Simulation summary

calcium- and hafnium-codoped wurtzite AlN, with 16.7% and 16.7% of cation sites occupied, respectively, (0001) film, +2% biaxial strain, Al$_{32}$Ca$_8$Hf$_8$N$_{48}$ SQS cell, homogeneous polarization switching via the h-BN-like structure by r2SCAN+rVV10 => average anion displacement relative to the cations 0.999 Å, effective charge per anion over the polarization reversal path -3.10 e
tetragonal copper dialuminide [I4/mcm], substrate-free layer, 1.12 nm thick, parallel to the (101) plane, 18-atomic-layer slab, Al-terminated on both sides, unrelaxed spacing of 0.34 Å to the subsurface Cu layer, ordered N adlayer (4.3 atoms/nm²) on the top surface, T = 300 K, transport along [1$\bar{1}$$\bar{1}$], projected onto atomic spheres by r2SCAN meta-GGA (remark: partly reconstructed from the ideal cut) => ballistic conductance projected onto layer 6 from the top (Al), normalised to the total 2.9 %, ballistic conductance projected onto layer 7 from the top (Al), normalised to the total 3.1 %, ballistic conductance projected onto layer 8 from the top (Cu), normalised to the total 9.3 %, ballistic conductance projected onto layer 9 from the top (Al), normalised to the total 3.9 %, ballistic conductance projected onto layer 10 from the top (Al), normalised to the total 4.0 %, ballistic conductance projected onto layer 11 from the top (Cu), normalised to the total 10.0 %
ring C–H scission of adsorbed ethylcyclopentadiene to adsorbed EtCp and H on the (100) face of Rh, EtCpH: 1-ethylcyclopentadiene by optB88-vdW//rev-vdW-DF2 (remark: not checked against measurements) => reaction energy with each species adsorbed separately -0.73 eV
amorphous ternary oxide containing indium and zinc in a mole ratio of 2 to 1, O atom (bonded to 2 In and 2 Zn; 3.10 Å from the defect) at an O vacancy (charge +2; the missing O was bonded to 1 In and 3 Zn; nearest metals Zn at 1.9 Å, Zn at 2.3 Å, Zn at 2.4 Å, In at 2.5 Å and In at 3.3 Å) by r2SCAN meta-GGA (remark: such values missed their lab check; a learned potential made the glass) => ¹⁷O quadrupole coupling constant (C_Q) 1.51 MHz, quadrupolar asymmetry parameter η$_Q$ 0.39
bulk solid ZnF$_2$ [P42/mnm], etch reaction ZnF2(s) + 2 Hdmae(g) → Zn(dmae)2(g) + 2 HF(g) (dmae = 2-dimethylaminoethoxide) by rev-vdW-DF2//r2SCAN+rVV10 (remark: only r2SCAN+rVV10 has a lab check's verdict) => overall reaction energy per atom removed 1.91 eV
amorphous ternary oxide containing indium and gallium in a mole ratio of 1 to 1, In atom (with a share of the trapped electrons; neighbours O at 2.07, 2.25, 2.27 and 2.30 Å; nearest metal In at 2.75 Å; 1.87 Å from the defect) at an O vacancy with one H 2.5 Å away (charge -1; as H on metal; the missing O was bonded to 3 In; the metals nearest to the vacant site are In at 1.6 Å, In at 1.9 Å, In at 2.2 Å, Ga at 3.2 Å and In at 3.5 Å) by r2SCAN ΔSCF (remark: not checked against measurements; a learned potential made the glass; metals trap two of the electrons, and in HSE06 such forms are almost never as stable as charge +1; without the cell's charged background, about 0.2 eV higher per unit of positive charge) => In 3d XPS binding energy shift vs. the mean over In atoms in the defect-free film -0.06 eV
o-hafnium oxide [Pca2$_1$], W at the Hf position, spin-polarized, total moment 2 μB at charge state -2 and 1 μB at charge state -3 by r2SCAN + one-dimensional multiphonon theory with HSE06 coupling (remark: one charge is never the lowest (negative U); depends on where the coupling is taken; such values missed their lab check badly, and real capture can be far faster) => electron trapping cross-section at 300 K, direct multiphonon mechanism, trap charge -2 before capture 1.8e-18 cm²
Cu diffusion along the Σ19 (331)[1-10] symmetric tilt grain boundary in fcc Al by RPBE (remark: the same calculation in r2SCAN missed its lab check) => energy of substitutional Cu relative to the lowest-energy Cu configuration there 0.09 eV, E(Cu_Al + V_Al pair) − E(most stable Cu state there) 0.41 eV, relative energy of the Cu interstitial or interstitialcy, referenced to the most stable Cu state there 0.00 eV
cubic ScAl [Pm$\bar{3}$m], Ru solute, chemical potentials bounded by the elemental phases or spontaneous vacancy formation, competing compounds not considered by optB86b-vdW on r2SCAN geometries (remark: the same calculation in r2SCAN missed its lab check; may not be converged with the cell's size; this route is in doubt) => activation energy for Sc-vacancy-mediated diffusion at equilibrium under Sc-rich conditions, referenced to the most stable site 4.52 eV, Al-rich equilibrium activation enthalpy of diffusion via V_Sc, with its most stable site as the zero of energy 1.66 eV
MgAl$_2$O$_4$ (amorphous), reaction Mg-O + HF → Mg-F + H-O of one molecule with one Mg-O bond, one 2.12 Å Mg–O bond selected for low product energy, attacked Mg with 5 O neighbours, leaving O with 1 Al and 3 Mg neighbours at 83°, 88° and 128° to the bond by r2SCAN+rVV10 (remark: a learned potential made the glass; other bonds change too; the molecule falls apart with no barrier; the attacked bond doesn't fully break; includes a lasting rearrangement of the glass) => change in zero-point energy on reaction (from the free molecule and the empty glass) 0.13 eV
hexagonal chromium disilicide [P6$_2$22], C40, [1$\bar{1}$00](11$\bar{2}$1) shear, all other σ$_{ij}$ = 0 by r2SCAN meta-GGA => interatomic distance of the most elongated Cr-Si neighbor pair at 0% applied shear strain 2.518 Å, interatomic distance of the most elongated Cr-Si neighbor pair at 1.4% applied shear strain 2.538 Å, interatomic distance of the most elongated Cr-Si neighbor pair at 3.5% applied shear strain 2.569 Å, interatomic distance of the most elongated Cr-Si neighbor pair at 7% applied shear strain 2.631 Å, interatomic distance of the most elongated Cr-Si neighbor pair at 10.5% applied shear strain 2.702 Å, interatomic distance of the most elongated Cr-Si neighbor pair at 14% applied shear strain 2.786 Å
a shorted capacitor of polar (Pca21) Hf0.5Zr0.5O2 (001) between Ta-ended TaN(111) electrodes, 8 cation planes thick, ordered alloy, rock-salt TaN strained to fit the film, abrupt single-domain model, polarization counted from cubic fluorite, with 1/2 N added for each outermost cation at its top interface, at the bottom electrode by r2SCAN+rVV10 (remark: this method missed its lab check; an electrode reconstructed; includes any change in the interface's bonding) => change in electron Schottky barrier height on polarization reversal (P away from minus toward the electrode) -0.76 eV, effective screening length of the electrodes -0.057 Å
gaseous SbCl3(OH2), name: aquatrichloroantimony by binary-encounter-Bethe (BEB) theory on G0W0 levels//ωB97X-D3(BJ) (remark: not checked against measurements) => electron-impact ionization rate constant (Maxwellian EEDF, T$_e$ = 2 eV) 3.7e-16 m³/s, electron-impact ionization rate constant (Maxwellian EEDF, T$_e$ = 3 eV) 3.4e-15 m³/s, electron-impact ionization rate constant (Maxwellian EEDF, T$_e$ = 5 eV) 2.4e-14 m³/s, electron-impact ionization rate constant (Maxwellian EEDF, T$_e$ = 10 eV) 1.2e-13 m³/s
cubic RuTi [Pm$\bar{3}$m], vacancy-mediated Sn diffusion, substitutional on the Ti site, paired with V_Ti by optB86b-vdW on r2SCAN geometries (remark: the same calculation in r2SCAN missed its lab check; an upper bound) => extrinsic diffusion activation energy (fixed vacancy concentration) 2.55 eV
zinc-blende gallium arsenide, Si at the Ga position neighboring N at the As position, charge 0, spin 1/2, about Cs symmetry, nucleus: As with 1 Si at 2.45 Å and 3 Ga at 2.48 to 2.51 Å, 2.45 Å from the atom with the most spin, mean of 2 alike by DD-PBE0 on HSE06 geometries (remark: this charge is never the stable one; probably depends on the cell's size; rough, as it's sensitive to the k-mesh; the isotropic part lacks core polarization) => isotropic part of the ⁷⁵As hyperfine interaction 123 MHz, ⁷⁵As anisotropic hyperfine constant b (A∥ = a + 2b) 5.13 MHz
hexagonal ruthenium [P6$_3$/mmc], brittle cleavage along a (0001) sheet of Al solutes occupying Ru lattice sites, Al areal density 7.9 nm⁻², i.e. 1 per 2 in-plane primitive cells, uncharged cell, interlayer spacing 2.13 Å at the cut by PBEsol on rescaled r2SCAN geometries (remark: the same calculation in r2SCAN missed its lab check; may be of another magnetic state) => relaxed ΔW$_{sep}$ per Al atom (bulk-to-surface E$_{seg}$, negative if embrittling) -0.88 eV, relative shift of the relaxed separation work from the pure-crystal value -18.4 %
4H-silicon carbide, Ti at the Si position neighboring P at the Si position, ground-state structure at each charge state q by HSE06 hybrid DFT (remark: not checked against measurements) => change in defect formation energy at -1.5% volumetric strain under hydrostatic deformation, charge state 0 98 meV, change in defect formation energy at +1.5% volumetric strain under hydrostatic deformation, charge state 0 -96 meV, change in defect formation energy at -2% biaxial strain in the (001) plane for charge state 0 335 meV, change in defect formation energy at +2% biaxial strain in the (001) plane for charge state 0 -359 meV, formation enthalpy change of the defect in charge state 0 with uniaxial loading along [100] to -1% strain, preferred orientation 43 meV, formation enthalpy change of the defect in charge state 0 with uniaxial loading along [100] to +1% strain, preferred orientation -106 meV
F on O's site in amorphous In-Ga-Zn oxide (In:Ga:Zn = 1:1:4), at an O site originally bonded to Zn at 1.97 Å, Zn at 1.97 Å, In at 2.08 Å, In at 2.48 Å by HSE06 (relaxed in HSE06) (remark: a learned potential made the glass; not checked against measurements; one site in one model) => Fermi level, counted upwards from the conduction band minimum, at which the ion takes two electrons and parts into a neutral O vacancy and a distant ion (charge +1) 0.43 eV
F-covered monoclinic ZrO$_2$($\bar{1}$11), 18.0 F atoms/nm², reaction Zr(tfac)3* + F* + Htfac(g) → Zr(tfac)4* + HF(g) (tfac = trifluoroacetylacetonate) at a top Zr atom (originally bonded to 6 F; already out on the surface, 6.4 Å from its lattice site), reconstructed surface, 1.33 nm² cell by ωB97M-V//r2SCAN+rVV10 (remark: not checked against measurements; a state may be metastable; crowded by its periodic images; includes a rearrangement of the surface; the surface has many rebuilt forms, and lower ones may exist; the surface is metastable, as it has a lower form) => reaction energy of the ligand uptake step 0.15 eV
SiO$_2$/GaN stack with interfaces on the polar GaN faces, Si atom (bonded to 3 O at 1.62 to 1.64 Å and 1 Si at 2.37 Å; 1.4 Å from the defect's centre; 3.5 Å into the amorphous SiO2 from the interface at the Ga face (0001) of GaN) at an O vacancy (charge 0; 2.5 Å into the amorphous SiO2 from the interface at the Ga face (0001) of GaN) in a stack by PBEsol ΔSCF on HSE06 geometries (remark: atoms' shifts narrowly missed their lab check; one small model of the interface; the frozen core made Si's shifts 12% too large in test molecules) => Si 2p XPS peak shift toward higher binding energy from the average position inside the amorphous SiO$_2$ before the defect is introduced -1.12 eV, Si 2p binding energy shift due to initial-state effects, relative to the line averaged over the interior of the amorphous SiO$_2$ before the defect is introduced -0.58 eV, core-hole relaxation contribution to the Si 2p chemical shift vs. the defect-free a-SiO$_2$ interior average -0.54 eV
aqueous-phase reaction between SiF$_3$(SiH$_2$SiH$_3$) and H$_2$O$_2$ forming SiF$_3$(OSiH$_2$SiH$_3$) and H$_2$O, 1 molar in pure water, molecules treated as undissociated, explicit solvent omitted by ωB97M-V/C-PCM//B3LYP-D4 (remark: checked against only a few measurements) => Gibbs free energy of reaction at 25 °C -527.4 kJ mol⁻¹
Ge at the coincidence interface of Cu(111) with O-terminated α-quartz SiO2(0001), one solute atom per 0.66 nm², matched at 4:1 surface cells, rotated by 0°, SiO2 strained by 2.8% and 2.8% by GGA-PBEsol (remark: not checked against measurements; an idealized interface, with no sites tried inside the SiO2) => segregation energy at the preferred site with respect to the substitutional position in bulk Cu (negative = exothermic) -0.28 eV
rupture of the Si–N linkage of Si(OH)3-NHSi(OH)3, a molecular model of silicon nitride, by HF together with H3PO4 in aqueous medium, 3 further explicit waters, etchant at 1 mol/L, its parts already together, associative path by PBE0-D3(BJ)/SMD//B3LYP-D4 (remark: this method missed its lab check; in ωB97M-V/SMD it lies below a neighboring minimum, so is no barrier from that side) => ΔG(separated reactants → TS1) for Si-F formation with 2 H transfers at 25 °C 24.9 kJ mol⁻¹
AlH(CH3)2 adsorbed on Al/Sc-terminated Al3Sc(111) precovered with 4.3 N(CH3)2 per nm², 1.16 nm² cell by rev-vdW-DF2 => sum of net atomic Bader charges over the adsorbate 0.02 e, adsorption-induced work function change 0.42 eV, highest-frequency harmonic mode of the adsorbate 3056 cm-1
α-AlF$_3$(01$\bar{1}$2) at its sixfold-coordinated site, reaction Al* + THF(g) → Al(THF)* at a top Al atom (originally bonded to 6 F), A = 1.92 nm² per surface cell by r2SCAN+rVV10 (remark: not checked against measurements; a state may be metastable) => reaction energy of the ligand uptake step -1.86 eV
a-InGaZnO$_4$ (low density, 5.24 g/cc), Ga atom (neighbours O at 1.83, 1.84 and 1.85 Å; H at 1.52 Å; nearest metal Ga at 2.97 Å; 1.52 Å from the defect) at an O vacancy with one H 3.1 Å away (charge -1; as H on metal; the missing O was bonded to 1 In, 2 Ga and 1 Zn; the metals nearest to the vacant site are Zn at 1.6 Å, In at 2.0 Å, Ga at 2.3 Å, In at 3.2 Å and Ga at 3.4 Å) by HSE06 on r2SCAN geometries (remark: such values missed their lab check; a learned potential made the glass; it may ionize in a larger cell; metals trap two of the electrons, and in HSE06 such forms are almost never as stable as charge +1) => nuclear quadrupole coupling constant C_Q of ⁷¹Ga -22.1 MHz, quadrupolar asymmetry parameter η$_Q$ 0.56
F⁻-mediated splitting of Si(OSiH$_3$)(OH)$_2$-OSiH$_3$ (SiO$_2$ model cluster) at its Si–O bond under aqueous conditions, 6 extra explicit H2O, [etchant] = 1 M, associative pathway by ωB97M-V/SMD//B3LYP-D4 (remark: this method missed its lab check) => ΔG of the reactant complex vs. separated reactants (25 °C) 6.8 kJ mol⁻¹, G$_{rel}$ of the 1st TS (forming Si–F bond, 25 °C, zero at separated reactants) 24.7 kJ mol⁻¹, ΔG(INT) vs. separated reactants (adduct, 25 °C) 14.2 kJ mol⁻¹, ΔG of TS2 vs. separated reactants (Si–O cleavage, 25 °C) 58.9 kJ mol⁻¹, ΔG(separated reactants → product complex) at 25 °C 19.5 kJ mol⁻¹
the aqueous cleavage of the Si-Si bond of Si(OH)3-SiF3 (a cluster model of silicon) by HF, 3 further explicit waters, etchant at 1 mol/L, associative path by r2SCAN-D4/SMD//B3LYP-D4 (remark: this method missed its lab check; in ωB97M-V/SMD it lies below a neighboring minimum, so is no barrier from that side) => Gibbs free energy of TS3 (H transfer) relative to the separated reactants at 25 °C -4.4 kJ mol⁻¹
solid Cr(C13H15)2 (C13H15 has SMILES CC(C)(C)[c-]1ccc2ccccc21), molecular crystal, space group P21/c, 2 formula units per primitive cell by PBE0-D4//rev-vdW-DF2 (remark: the same calculation in rev-vdW-DF2 missed its lab check on differences between like compounds; melting and decomposition are ignored; this method overstates metal-organics' vapor pressures, on average over tenfold) => vapour pressure at 25 °C expressed as log₁₀(p/Pa) -3.7, vapour pressure at 150 °C expressed as log₁₀(p/Pa) 2.6, vapour pressure at 200 °C expressed as log₁₀(p/Pa) 4.1, vapour pressure at 250 °C expressed as log₁₀(p/Pa) 5.4, sublimation temperature at 1 Torr vapor pressure 410 K
cation-codoped polar orthorhombic HfO$_2$ containing Y (12.5% of cation sites) and Mo (6.25% of cation sites), 0 GPa, Hf$_{26}$Y$_4$Mo$_2$O$_{64}$ quasirandom supercell, single configuration by r2SCAN+rVV10 (remark: not checked against measurements) => B$_{VRH}$ 193 GPa, G$_{VRH}$ 102 GPa
amorphous In-Ga-Zn oxide (In:Ga:Zn = 2:1:3), O atom (bonded to 2 In and 2 Zn; 2.66 Å from the defect) at an O vacancy holding one H (charge -1; as H on metal; the missing O was bonded to 2 In and 2 Zn; nearest metals Zn at 1.8 Å, Zn at 1.9 Å, In at 2.4 Å, In at 3.1 Å and Zn at 3.5 Å) by r2SCAN meta-GGA (remark: not checked against measurements; a learned potential made the glass; the structure isn't a minimum in HSE06; it may ionize in a larger cell; metals trap two of the electrons, and in HSE06 such forms are almost never as stable as charge +1; without the cell's charged background, about 0.2 eV higher per unit of positive charge; with the core hole its sign may differ) => initial-state chemical shift of the O 1s binding energy from its mean in the defect-free film 0.40 eV, change in the atom's initial-state O 1s binding energy on introducing the defect 0.33 eV
hydroxylated w-ZnO(0001) with a bridging OH coverage of 5.6 nm⁻², surface Zn atom (bonded to 3 O, and to O of the adsorbate; 1.3 Å below the adsorbate-free surface's top heavy atom) beside the adsorbed product of the step O-ZnEt* + OH → O-Zn(OH)* + Et (earlier: ZnEt2 binds at O-H and loses Et as C2H6), surface coverage 0.92 nm⁻² by r2SCAN ΔSCF on r2SCAN+rVV10 geometries (remark: its lab check passed, but had no case like this; the slab has an unscreened polarization field; the slab's own field lowers the top's lines by roughly 0.2 eV against the substrate's; its calibration, in a metal, may not carry over; the product may have lower forms) => binding energy E$_b$ of the zinc 2p3/2 level with respect to the vacuum level of the surface without adsorbates (calibrated to one measured line) 1024.45 eV